Calculated properties

1. InGaZnO$_{4}$ (amorphous, low density, 4.75 g/cm³), Zn atom (with a share of the trapped electrons; neighbours O at 1.92 and 1.93 Å; nearest metal In at 2.51 Å; 4.99 Å from the defect) at interstitial H (charge -1; as a hydroxyl; nearest metals Ga at 2.4 Å, In at 2.5 Å, Zn at 2.7 Å, In at 2.9 Å and In at 3.0 Å): LAK on r2SCAN geometries (remark: such values missed their lab check; a learned potential made the glass; metals trap two of the electrons, and in HSE06 such forms are almost never as stable as charge +1) ⁶⁷Zn C_Q 42.6 MHz, EFG asymmetry parameter η 0.08
2. amorphous In-Ga-Zn oxide (In:Ga:Zn = 1:1:4), Zn atom (bonded to 4 O at 1.88 to 2.08 Å), defect-free, quenched sample 3: LAK on r2SCAN geometries (remark: such values missed their lab check; a learned potential made the glass) ⁶⁷Zn C_Q -24.8 MHz
3. amorphous phase of In-Ga-Zn-O with 1:3:6 cation stoichiometry, Zn atom (bonded to 5 O; to 4 O without the defect; 2.46 Å from the defect) at interstitial H (charge -1; as a hydroxyl; nearest metals Zn at 2.5 Å, Ga at 2.5 Å, In at 2.6 Å, Zn at 2.6 Å and Zn at 2.9 Å): HSE06 on r2SCAN geometries (remark: such values missed their lab check; a learned potential made the glass; metals trap two of the electrons, and in HSE06 such forms are almost never as stable as charge +1; includes a lasting rearrangement of the glass) ⁶⁷Zn C_Q -8.3 MHz
4. Ga-Zn-O in the amorphous phase (Ga:Zn at. ratio 1:1), Zn atom (bonded to 4 O; 3.70 Å from the defect) at an O vacancy holding two H (charge +2; as one H on metal and a hydroxyl; the missing O was bonded to 2 Ga and 1 Zn; nearest metals Ga at 1.7 Å, Ga at 2.1 Å, Zn at 2.2 Å, Zn at 3.3 Å and Zn at 3.5 Å): HSE06 on r2SCAN geometries (remark: such values missed their lab check; a learned potential made the glass) ⁶⁷Zn C_Q 24.3 MHz